Computed values

[optB88-vdW//r²SCAN+rVV10] monoclinic ZrO2(-111), hydroxylated (4.5 bridging OH per nm²), reaction [C4H9O]* + Ru(tmm)(CO)3 → [C4H9O]Ru(tmm)(CO)2* + CO (Ru(tmm)(CO)3 = tricarbonyl(trimethylenemethane)ruthenium) at a full inhibitor layer of butanal (bound by butanal + H* → C4H9O*; 3.0 per nm²), less one molecule per cell,, 1.33 nm² supercell (remark: not checked against measurements): reaction energy (from the separated reactants to the adsorbed products) = 0.41 eV